β-AuTi₃ [Pm-3n, #223] | revTPSS | spin moment of Ti 0.00 μB